Computed values

Within r²SCAN, Co₅Ru₂ (space group C2/m, #12) is found to have a magnetic moment of 1.5 μB/atom.
Within r2SCAN+D3(BJ), PbH₃BrClF (space group Pnma, #62) (at 1 GPa) is found to have a longest distance from H to its first shell of neighbours of 1.739 Å and a change in volume of -11.82 %.
Within GGA-PBEsol, Ti₄Ag₃Au₅ (space group Imm2, #44) is found to have a formation energy of -0.2 eV/atom.
CaAlF6 (space group Fm-3m) was studied in GGA-PBEsol, where its volume equals 17 Å³/atom.
Within GGA-PBEsol, Pt₂GaSi (space group P2₁/m, #11) is found to have a lattice constant a of 5.576 Å, a lattice constant b of 3.518 Å, a lattice constant c of 6.224 Å, a density of 13.28 g/cm³, a mean distance to the nearest neighbour of 2.445 Å and a β of the conventional cell of 90.23 °.
Within GGA-PBEsol, NbTaCo₁₀ (space group P312, #149) (at 1.5 GPa) is found to have a density of states within about 0.4 eV of the Fermi level of 1.309 states/eV per atom, a spin polarisation near the Fermi level of -30.85 % and a largest spin moment on one atom of 1.081 μB.
Within r2SCAN+D3(BJ), C₇H₄F₂Se (space group P2₁/m, #11) (at 0.5 GPa) (remark: doubtful: the cell isn't fully relaxed; without LO-TO splitting) is found to have a highest zone-center phonon of 3201 cm-1.
MnCo5Zn6 (space group Cmmm) was studied in PBEsol+DMFT, where its largest lasting moment of a d shell in the paramagnet equals 3.150 μB and its largest instantaneous moment of a d shell equals 3.344 μB.
Within GGA-PBEsol, LaPdAl₅ (space group P4/mmm, #123) is found to have an elastic constant C33 of 182.5 GPa, an elastic constant C44 of 51.03 GPa, a Poisson's ratio (Hill average) of 0.230, a longitudinal speed of sound in a polycrystal of 5.867 km/s, a transverse speed of sound in a polycrystal of 3.472 km/s and an elastic Debye temperature of 427.4 K.
Within HSE, Pt₃Ag₅ (space group P4/mmm, #123) is found to have a theoretical band gap of 0.0 eV.
Experiment gives unstrained SiC (cubic, F-43m) a smallest direct gap of 6.0 eV (300 K). 8H-carborundum (space group P6₃mc, #186) (shear strain of +5.4% between the [112̄0] and [11̄00] directions) was studied in GW (G0W0@HSE06), where its theoretical smallest direct gap equals 3.819 eV and its median energy of the optical transitions equals 8.759 eV.
Within GGA-PBEsol, Ag₂SiTe₃ (space group Imm2, #44) (+1.5% axial strain in the [100] direction) is found to have an energy relative to the unstrained cell of 0.761 meV/atom and a uniaxial stress, positive in tension of 0.560 GPa.